Computed values

r2SCAN on r2SCAN+rVV10 geometries predicts that a surface Hf atom (bonded to 5 O, and to O of the adsorbate; 1.7 Å below the adsorbate-free surface's top heavy atom) beside reacted acetic acid (split into C2H3O2 (on Hf) and H (on O)) on bare a-HfO2 (coverage 0.84 per nm²) (remark: one small patch, and a learned potential made the glass; other products may be lower) has a ground-state partial charge on Hf from Bader analysis of 2.66 e and a final-state partial charge on Hf from Bader analysis, including the charge of the core hole of 2.79 e.
r2SCAN predicts that Hf on La's site next to Hf on La's site in hexagonal La2O3 (P-3m1) (charge 0, on the O site with 4 La at 2.37 to 2.45 Å, atom: Hf with 6 O at 2.10 to 2.16 Å, part of the defect) has a ground-state q_Bader(Hf) of 2.58 e.